When ordered In$_{0.5}$Ga$_{0.5}$Sb (space group P3m1, no. 156) is calculated with vdW-DF2 (remark: without LO-TO splitting), the highest Γ-point phonon frequency is 173 cm⁻¹.
When Ni2Cu4Al (space group R3m) is calculated with EAM (force field) (remark: without LO-TO splitting), the highest Γ-point phonon frequency is 293 cm⁻¹.
When Ni$_{2}$Cu$_{4}$Al$_{9}$ (space group P$\bar{3}$m1, no. 164) is calculated with PET-OMat-S (machine-learned potential) (remark: without LO-TO splitting), the highest Γ-point phonon frequency is 363 cm⁻¹.
We ran GGA-PBEsol on rocksalt TlCl (remark: without LO-TO splitting) and found that its highest Γ-point phonon frequency is 77 cm⁻¹. In experiments on TlCl (Pm-3m), the zone-centre TO phonon is 63 cm⁻¹ (infrared reflectivity oscillator fit).
We ran MACE-MPA-0 (machine-learned potential) on FeRh$_{4}$In$_{5}$ (space group P4/mmm, no. 123) (remark: without LO-TO splitting) and found that its highest Γ-point phonon frequency is 175 cm⁻¹.
When C$_{26}$H$_{28}$N$_{4}$O$_{2}$ (space group P2$_{1}$/c, no. 14) (at 0.5 GPa) is calculated with rVV10 (remark: without LO-TO splitting), the highest Γ-point phonon frequency is 3118 cm⁻¹.
We ran GGA-PBEsol on CeRuBiO (space group P4/nmm, no. 129) (remark: without LO-TO splitting) and found that its highest Γ-point phonon frequency is 333 cm⁻¹.
We ran MACE-MPA-0 (machine-learned potential) on Ru$_{2}$PtPdNi$_{4}$ (space group Pmm2, no. 25) (remark: without LO-TO splitting) and found that its highest Γ-point phonon frequency is 210 cm⁻¹.